Simulation summary

## tetragonal Ru2Al3 in I4/mmm, point defect F_i, most stable position, F coordination: 3 Al + 1 Ru, F precursor: HF, by-product: H2
r2SCAN+rVV10 on rescaled r2SCAN geometries results
remark: not checked against measurements
solution energy without ZPE correction: 2.47 eV
solution energy including r2SCAN zero-point energy: 2.41 eV

## quartz (silica) in P3221, point defect As_Si, total magnetic moment 0 μB for q = +1 and 1 μB for q = 0
DD-r2SCAN results
remark: one charge is never the lowest (negative U)
(+1/0) CTL above the VBM: 6.29 eV
(+1/0) CTL below the CBM: 4.29 eV

## gas-phase dissociative electron attachment e⁻ + CMe4 → tBu⁻ + CH3, parent molecule: neopentane
CCSD(T)//ωB97X-D3(BJ) results
remark: not checked against measurements
thermodynamic energy threshold E_thr at 0 K: 3.72 eV

## SiBr2CH3 adsorbed on the (10-12) facet of NbSi2 with Si as the terminating layer
rev-vdW-DF2 results
remark: this method missed its lab check; some starts fell apart, so it may be short-lived
reaction energy of formation from gaseous CH4, SiH4, HBr and H2: -2.43 eV

## monoclinic hafnium oxide in P21/c, point defect W_i, charge -3, spin 1/2, about C1 symmetry, nucleus: O with 4 Hf at 2.18 to 2.29 Å and 1 W at 2.23 Å, 2.23 Å from the atom with the most spin
HSE06 hybrid DFT results
remark: this charge is never the stable one
principal component of A(¹⁷O) with the smallest absolute value: -37.6 MHz
intermediate-magnitude principal value of the ¹⁷O hyperfine tensor: -38.3 MHz
principal component of A(¹⁷O) with the largest absolute value: -48.6 MHz
core contribution to the ¹⁷O Fermi contact term: 2.22 MHz

## a (111) superlattice of perovskite SrTiO3 and CaTiO3, 1 and 1 cation planes in turn, stress-free
HSE06 on r2SCAN+rVV10 geometries results
remark: not checked against measurements
energy with respect to 0.5 SrTiO3 + 0.5 CaTiO3 in their perovskite phases: 65.8 meV per formula unit

## amorphous In-Ga-Zn oxide (In:Ga:Zn = 1:3:2), Zn atom (bonded to 5 O at 2.02 to 2.37 Å), defect-free, quenched sample 5
r2SCAN with semicore states results
remark: such values missed their lab check; a learned potential made the glass
zinc-67 quadrupolar coupling C_Q: 20.6 MHz

## orthorhombic IrCuB in Fdd2, r²SCAN geometry, c < a < b setting
r2SCAN + spin-orbit coupling + Boltzmann transport with a constant relaxation time results
remark: the same calculation in r2SCAN missed its lab check on Hall coefficients for a constant mean free path
295 K ordinary Hall coeff. (low field, B along a, − for electrons, + for holes): 1.45 ×10⁻¹⁰ m³/C
initial slope dρ_H/dB of the ordinary Hall resistivity for B ∥ b at 295 K (negative if electron-like): -4.29 ×10⁻¹⁰ m³/C
initial slope dρ_H/dB of the ordinary Hall resistivity at 295 K for B ∥ c (negative if electron-like): 3.89 ×10⁻¹⁰ m³/C
directionally averaged low-field Hall coefficient R0 at T = 295 K: 0.351 ×10⁻¹⁰ m³/C

## nitrogen incorporated in place of oxygen in an amorphous Ga-Zn-O network (Ga-to-Zn ratio of 1 to 1), O site, d(Ga–O) = 1.84, 1.86 Å and d(Zn–O) = 1.94 Å in the defect-free cell
HSE06 hybrid DFT results
remark: a learned potential made the glass; not checked against measurements, and a related check on crystals missed; the RPA puts such levels lower in energy; one site in one model
(+1/-1) CTL below the CBM: 1.11 eV

## gaseous GaEt2, name: diethylgallium
PBE0-D3(BJ)//ωB97X-D3(BJ) results
remark: not checked against measurements
vertical ionisation energy (VIE): 6.77 eV
adiabatic IP: 5.76 eV
EA_v: 0.58 eV
electron affinity (adiabatic): 0.95 eV
vertical detachment energy of the anion: 1.20 eV

## amorphous MoO3 with 4.1 OH/nm² (model of the native oxide on Mo), reaction O-H* + MoOF4 → O-MoOF3* + HF, 1.46 nm² surface unit cell
HSE06-D3(BJ)//r2SCAN+rVV10 results
remark: not checked against measurements; one patch of a glass that a learned potential made; other bonds change too; the product isn't quite the equation's
reaction energy between isolated reactants and isolated products: 0.39 eV

## bilayer of α-In2Se3-type Ga2S3 (fourfold side down) on α-In2Se3-type Ga2S3 (fourfold side up) in AcBbA AcCbA stacking, stacking order: bottom → top, anions: uppercase
r2SCAN+rVV10 results
remark: not checked against measurements
energy relative to AcBbA BaAcB stacking: 68.32 meV per unit cell
spacing of the atomic planes bounding the van der Waals gap: 3.841 Å